1. IGZO (P2/m), lithium–fluorine defect pair (Li_Zn–Fᵢ), Ga and Zn ordered in rows, charge +1, spin 3/2, about C1 symmetry, nucleus: Ga with 5 O at 1.85 to 2.07 Å, 4.31 Å from the atom with the most spin: PBEsol on HSE06 geometries (remark: the isotropic part lacks core polarization) isotropic hf interaction constant a of ⁶⁹Ga -25.8 MHz, Ga-69 dipolar hyperfine constant A_dip (A∥ = A_iso + 2A_dip) -0.35 MHz
2. zinc-blende GaAs (F-43m), C on As's site next to a vacancy of As, charge +1, spin 1/2, about Cs symmetry, nucleus: Ga with 3 As at 2.41 Å, 4.27 Å from the atom with the most spin, mean of 2 alike: HSE (remark: this charge is never the stable one; the isotropic part lacks core polarization) isotropic hf interaction constant a of ⁶⁹Ga 30.2 MHz, Ga-69 dipolar hyperfine constant A_dip (A∥ = A_iso + 2A_dip) 18.8 MHz
3. wurtzite gallium nitride, manganese–vacancy defect pair (Mn_Ga–V_N), charge +1, spin 2, about Cs symmetry, nucleus: Ga with 4 N at 1.94 to 1.98 Å, 3.25 Å from the atom with the most spin: DD-PBE0 on HSE06 geometries (remark: the isotropic part lacks core polarization) isotropic hf interaction constant a of ⁶⁹Ga 20.2 MHz, Ga-69 dipolar hyperfine constant A_dip (A∥ = A_iso + 2A_dip) 0.94 MHz
4. beta-Ga2O3, technetium-for-gallium substitution, charge +1, spin 3/2, on the Ga site with 6 O at a mean 2.00 Å, about Cs symmetry, nucleus: Ga with 6 O at 1.92 to 2.13 Å, 3.1 Å from the atom with the most spin, mean of 2 alike: r²SCAN on HSE06 geometries (remark: the isotropic part lacks core polarization; in a test radical the isotropic part was over 25% off the all-electron value) isotropic hf interaction constant a of ⁶⁹Ga 42.0 MHz, Ga-69 dipolar hyperfine constant A_dip (A∥ = A_iso + 2A_dip) 1.28 MHz
5. 3C-gallium phosphide, magnesium–hydrogen defect pair (Mg_Ga–Hᵢ), charge -1, spin 1/2, about Cs symmetry, nucleus: Ga with 4 P at 2.35 to 2.36 Å, 3.87 Å from the atom with the most spin: HSE (remark: this charge is never the stable one; the isotropic part lacks core polarization) isotropic hf interaction constant a of ⁶⁹Ga 126 MHz, Ga-69 dipolar hyperfine constant A_dip (A∥ = A_iso + 2A_dip) 5.15 MHz
6. rutile titanium dioxide, gallium–vacancy defect pair (Ga_Ti–V_O), charge 0, spin 1/2, about C1 symmetry, nucleus: Ga with 5 O at 1.83 to 1.95 Å, part of the defect, 7.3 Å from the atom with the most spin: PBEsol on HSE06 geometries (remark: the defect's images may have set the spin's place; the isotropic part lacks core polarization) isotropic hf interaction constant a of ⁶⁹Ga 1.52 MHz, Ga-69 dipolar hyperfine constant A_dip (A∥ = A_iso + 2A_dip) -0.09 MHz
7. wurtzite ZnO (P63mc), Cu on Zn's site next to Ga on Zn's site, charge +1, spin 1/2, about C1 symmetry, nucleus: Ga with 4 O at 1.84 to 1.87 Å, part of the defect, 3.37 Å from the atom with the most spin: r²SCAN on HSE06 geometries (remark: rough, as it's sensitive to the k-mesh; the isotropic part lacks core polarization; in a test radical the isotropic part was over 25% off the all-electron value) isotropic hf interaction constant a of ⁶⁹Ga -3.66 MHz, Ga-69 dipolar hyperfine constant A_dip (A∥ = A_iso + 2A_dip) 0.42 MHz
8. theta-Al2O3 (C2/m), F on O's site next to Ga on Al's site, charge 0, spin 1/2, on the Al site with 4 O at a mean 1.77 Å and the O site with 3 Al at a mean 1.83 Å, about Cs symmetry, nucleus: Ga with 3 O at 1.87 to 1.89 Å, part of the defect and with the most spin: r²SCAN on HSE06 geometries (remark: this charge is never the stable one; the isotropic part lacks core polarization; in a test radical the isotropic part was over 25% off the all-electron value) isotropic hf interaction constant a of ⁶⁹Ga 5385 MHz, Ga-69 dipolar hyperfine constant A_dip (A∥ = A_iso + 2A_dip) 67.4 MHz
9. alpha-quartz SiO2 (P3221), As on Si's site next to Ga on Si's site, charge +1, spin 1/2, about C1 symmetry, nucleus: Ga with 4 O at 1.75 to 1.94 Å, part of the defect, 1.94 Å from the atom with the most spin: PBEsol on HSE06 geometries (remark: HSE06, which gave the structure, may spread the hole too far; the isotropic part lacks core polarization) isotropic hf interaction constant a of ⁶⁹Ga -58.8 MHz, Ga-69 dipolar hyperfine constant A_dip (A∥ = A_iso + 2A_dip) -0.88 MHz
10. baddeleyite (zirconium dioxide), fluorine–gallium defect pair (F_O–Ga_Zr), charge +1, spin 1/2, on the O site with 3 Zr at a mean 2.09 Å, about C1 symmetry, nucleus: Ga with 5 O at 1.90 to 2.12 Å, part of the defect, 2.12 Å from the atom with the most spin: PBEsol on HSE06 geometries (remark: a lower, rearranged state exists; the isotropic part lacks core polarization) isotropic hf interaction constant a of ⁶⁹Ga -60.6 MHz, Ga-69 dipolar hyperfine constant A_dip (A∥ = A_iso + 2A_dip) -0.76 MHz
11. ordered Hf₀.₅Zr₀.₅O₂ (Pc), gallium–tantalum defect pair (Ga_Hf–Ta_Hf), polar orthorhombic phase, Hf and Zr in alternate (001) planes, charge +1, spin 1/2, about C1 symmetry, nucleus: Ga with 6 O at 1.97 to 2.05 Å, part of the defect, 2.02 Å from the atom with the most spin: r²SCAN on HSE06 geometries (remark: a lower, rearranged state exists; the isotropic part lacks core polarization; in a test radical the isotropic part was over 25% off the all-electron value) isotropic hf interaction constant a of ⁶⁹Ga -83.8 MHz, Ga-69 dipolar hyperfine constant A_dip (A∥ = A_iso + 2A_dip) 0.87 MHz